First-principles data

| compound | theory | remark | reaction energy (each species adsorbed separately) [eV] |
|---|---|---|---|
| the reaction Al(CH3)2F* → Al(CH3)F* + CH3* on Rh(211) | optB88-vdW//rev-vdW-DF2 | this method puts whole depositions too far uphill | -0.27 |